Simulation summary

ScYSCl2 in No. 156 was studied in r2SCAN+rVV10, where its net magnetic moment μ equals 0.0 μB per atom. Ba2PtCl2 in P-3m1 was studied in r2SCAN+D3, where its net magnetic moment μ equals 0.0 μB per atom. PaNaO3 in No. 148 was studied in DFT-PBEsol, where its net magnetic moment μ equals 0.0 μB per atom. CuCdGaS3 in Cm was studied in DFT-r2SCAN, where its net magnetic moment μ equals 0.0 μB per atom. Within DFT-r2SCAN, Lu(BF4)F2 in P-4 is found to have a net magnetic moment μ of 0.0 μB per atom. Within DFT-r2SCAN, AgTaS3 in Cmcm is found to have a net magnetic moment μ of 0.0 μB per atom. CsTlN2O6 in No. 160 was studied in DFT-r2SCAN, where its net magnetic moment μ equals 0.0 μB per atom. In2Li in No. 164 was studied in DFT-r2SCAN, where its net magnetic moment μ equals 0.0 μB per atom. Within DFT-r2SCAN, Al46Cu3Rh6 in No. 79 is found to have a net magnetic moment μ of 0.0 μB per atom. Within r2SCAN+D4, GeNF in No. 29 is found to have a net magnetic moment μ of 0.0 μB per atom. IrPSe in No. 31 was studied in r2SCAN+rVV10, where its net magnetic moment μ equals 0.0 μB per atom. ScPtGa in Pnma was studied in DFT-r2SCAN, where its net magnetic moment μ equals 0.0 μB per atom. MgRbBO3 in No. 198 was studied in r2SCAN+rVV10, where its net magnetic moment μ equals 0.0 μB per atom. Within DFT-PBE, Ga2Pd2Ca in No. 139 is found to have a net magnetic moment μ of 0.0 μB per atom. Al2MgS4 in No. 82 was studied in DFT-r2SCAN, where its net magnetic moment μ equals 0.0 μB per atom. Within r2SCAN+rVV10, LiSi5 in P-3m1 is found to have a net magnetic moment μ of 0.0 μB per atom.